Simulation summary

At the r²SCAN + Boltzmann transport with a constant mean free path level, Hf2Pt3 (I4/mmm) (r2SCAN structure) (remark: this method missed its lab check; the lattice has imaginary phonons at 295 K in one or more functionals; a component's sign depends on the scattering that is assumed) shows an ordinary weak-field Hall coefficient at 295 K (negative if electron-like) (field along a) of 1.11 ×10⁻¹⁰ m³/C, an ordinary weak-field Hall coefficient at 295 K (negative if electron-like) (field along c) of -0.068 ×10⁻¹⁰ m³/C and an ordinary weak-field Hall coefficient at 295 K (negative if electron-like) (averaged over directions) of 0.716 ×10⁻¹⁰ m³/C.